crystal & symmetry & system & functional & remark & V/N [A^3/atom] \\
\hline
Ge3Sn & P-3m1 & biaxially strained by -0.8% in the (0001) plane & GFN1-xTB (tight binding) & - & 26 \\
PbGeP2 & R3m & - & rev-vdW-DF2 & - & 28 \\
Pb2NbSnO6 & P4/mmm & - & PBE & - & 14 \\
PbCd2S3 & P1 & - & RPBE & doubtful: the cells may differ in a second way, such as a distortion that only some of them made, so their differences needn't come from the stated change & 27 \\